First-principles data

A freestanding sheet of GeBiSbTe4 was studied in LDA (remark: doubtful), where its ionization potential equals 5.3 eV. A freestanding sheet of indium(II) selenide (InSe) (in-plane strain: -0.5%, biaxial) was studied in AM05, where its ionization potential equals 5.9 eV. A sheet of PtSSe was studied in BLYP, where its ionization potential equals 5.7 eV. Within PBEsol, a freestanding sheet of MoSTe (remark: doubtful) is found to have an ionization potential of 4.5 eV. Within LDA, a freestanding sheet of Sb3InSe2Te4 (uniaxially strained in-plane by +0.75%, normal to a shortest lattice vector) (remark: doubtful) is found to have an ionization potential of 5.2 eV. Within HSEsol, a sheet of BiSbSeTe2 (+2% biaxial strain in its plane) (remark: doubtful) is found to have an ionization potential of 5.9 eV. Within r2SCAN, a freestanding sheet of SnGeSe2 (uniaxial strain εxx = +2%, x ∥ shortest lattice vector) (remark: doubtful: it relaxed to a cell whose proportions differ from the given one's by over 8%) is found to have an ionization potential of 5.1 eV. Within PBEsol, a sheet of BN (+1.6% biaxial strain in its plane) is found to have an ionization potential of 6.0 eV. Within optB88-vdW, a sheet of Bi2Sb2STe5 (remark: doubtful) is found to have an ionization potential of 5.8 eV. A sheet of InGa5Te5Se was studied in PBEsol (remark: doubtful), where its ionization potential equals 5.2 eV. Within HSE03, a freestanding sheet of cobalt dichloride (CoCl2) (uniaxial strain εxx = +0.75%, x ∥ shortest lattice vector) is found to have an ionization potential of 7.7 eV. A freestanding sheet of arsenic(III) selenide (As2Se3) (uniaxial Δa/a0 = +2.4% at fixed transverse dimensions, with a the shortest lattice vector) was studied in WC, where its ionization potential equals 5.3 eV. A freestanding sheet of indium(II) sulfide (InS) (lattice fixed to that of InSe) was studied in PBEsol, where its ionization potential equals 6.2 eV. Within PBE+D3, a freestanding sheet of Sb2SSeI2 (in-plane strain: +3%, biaxial) is found to have an ionization potential of 6.1 eV. Within r²SCAN+D3(BJ), a freestanding sheet of gallium(II) selenide (GaSe) is found to have an ionization potential of 6.1 eV. A freestanding sheet of HgSbSe2S was studied in r2SCAN, where its ionization potential equals 6.0 eV.